Calculated properties

Q: What does GGA-PBEsol give for a neutral Te antisite on the Ti site in cubic Ti<sub>3</sub>Te (space group Pm-3n) (32-atom cell, Ti-rich)?
A: The E<sub>f</sub> is 2.21 eV.

Q: What does HSE give for TaGaOBr2Cl2 (space group P1)?
A: The computed energy band gap is 2.30 eV.

Task: estimate the r²SCAN result for the (10-10) facet of hexagonal CaAuAl (space group P-62m) (12.3 Å film).
Answer: WF 2.77 eV

Q: What does EAM (force field) give for monoclinic Ag<sub>5</sub>Cu<sub>2</sub> (space group C2/m)?
A: The incompressibility is 116 GPa.

Task: estimate the HSE result for the (100) surface of LaNb2Al4 (space group I4/mmm) (10.5 Å film).
Answer: computed energy band gap 0.00 eV

Task: estimate the r2SCAN+rVV10 result for Ta substituting for Ag in AgGaTe2 (space group I-42d) (1 in 8).
Answer: computed largest eigenvalue gap in the neighborhood of the Fermi level 0.455 eV and computed energy gap between occupied and unoccupied states 0.000 eV
Measurements on undoped AgGaTe2 (chalcopyrite, I-42d) find a band gap of 1.35 eV.

Task: estimate the r2SCAN+D3(BJ) result for substitutional Si on the Se site (site 4 of 4) in 4H-NbSe<sub>2</sub> (space group P-6m2) (12.5% Si).
Answer: mean distance between the dopant and its 3 nearest neighbours 2.519 angstrom

Task: estimate the GGA-PBEsol result for the (0001) facet of trigonal Na<sub>3</sub>ScBr<sub>6</sub> (space group P-31c) (6.5 Å film).
Answer: ionization energy 6.42 eV

Q: What does PBEsol+D3(BJ) give for a neutral H vacancy (site 1 of 2) in N2H3I3 (space group P21/m) (32-atom cell, from the pure elements) (remark: doubtful: it includes the strain energy of another functional's geometry)?
A: The E<sub>f</sub> is 2.52 eV.

Task: estimate the N12-SX result for Ag$_{2}$BeSe$_{4}$Sn (100) (space group I-4) (8.8 Å film).
Answer: ionization energy 5.21 eV

Q: What does GGA-PBEsol give for the (0001) facet of rhombohedral Ta<sub>5</sub>Mo<sub>2</sub> (space group R-3m) (13.0 Å film)?
A: The WF is 3.77 eV.

Q: What does GGA-PBEsol give for the (11-20) facet of hexagonal Cr<sub>4</sub>InAlC<sub>2</sub> (space group P-6m2) (5.7 Å film)?
A: The near-Fermi-level density of states (DOS, window half-width ≈ 0.2 eV) is 0.827 states/eV per atom, the spin polarization near the Fermi level is 29.29 % and the max. atomic spin moment m<sub>s</sub> is 1.901 Bohr magnetons.

Q: What does r²SCAN give for the (010) facet of orthorhombic TeSe (space group P2<sub>1</sub>2<sub>1</sub>2<sub>1</sub>) (9.9 Å film) (remark: doubtful: it includes the strain energy of another functional's geometry)?
A: The specific surface energy is 0.18 J/m².

Task: estimate the vdW-DF2 result for a 2D sheet of monoclinic V<sub>2</sub>MoS<sub>6</sub> (space group C2/m) (1 layer) (remark: doubtful: it includes the strain energy of another functional's geometry).
Answer: enthalpy of formation -0.84 eV atom⁻¹

Task: estimate the GGA-PBEsol result for a (110) thin film of MnAu<sub>2</sub>Zn (about 9 Å thick, with Ag for the outermost Au).
Answer: near-Fermi-level density of states (DOS, window half-width ≈ 0.2 eV) 0.465 states/eV per atom and max. atomic spin moment m<sub>s</sub> 4.088 Bohr magnetons

Q: What does r²SCAN give for the (010) facet of orthorhombic Ta<sub>3</sub>Mo (space group Immm) (6.9 Å film) (remark: doubtful)?
A: The near-Fermi-level density of states (DOS, window half-width ≈ 0.2 eV) is 1.170 states/eV per atom.

Task: estimate the GAM result for orthorhombic FeCoPt (space group Cmcm).
Answer: net magnetic moment μ 1.72 μ_B/atom

Task: estimate the HSE result for the (10-11) facet of rhombohedral La<sub>4</sub>InGa<sub>2</sub> (space group R-3m) (4.5 Å film) (remark: doubtful: it includes the strain energy of another functional's geometry).
Answer: specific surface energy 0.82 J/m²

Q: What does HISS give for the (110) surface of Ga2V2O7 (space group C2/m) (4.9 Å film)?
A: The net magnetic moment μ is 0.18 μ_B/atom.

Q: What does MACE-MPA-0 (machine-learned potential) give for tetragonal MgHg<sub>2</sub>Zn<sub>2</sub>Se<sub>5</sub> (space group I-4m2)?
A: The Hill shear modulus is 17.24 GPa, the Young's modulus E in the Hill approximation is 46.02 GPa, the C<sub>11</sub> is 75.18 GPa, the C<sub>12</sub> is 23.11 GPa, the C<sub>13</sub> is 40.01 GPa and the C<sub>33</sub> is 61.06 GPa.

Q: What does HSE06+D3 give for InSbS (space group Cm)?
A: The average layer-to-layer distance is 6.567 angstrom.

Task: estimate the BEEF-vdW result for a 2D sheet of orthorhombic ordered W<sub>0.5</sub>Mo<sub>0.5</sub>S<sub>2</sub> (space group Cmm2) (4 layers).
Answer: conduction band minimum below the vacuum level 4.47 eV

Q: What does HISS+SOC give for the (0001) surface of SrAg2S2 (space group P-3m1) (6.9 Å film)?
A: The conduction band minimum below the vacuum level is 2.73 eV.

Task: estimate the vdW-DF3-opt2 result for a 2D sheet of hexagonal Co<sub>2</sub>AsTe<sub>2</sub> (space group P6<sub>3</sub>/mmc) (3 layers).
Answer: WF 4.85 eV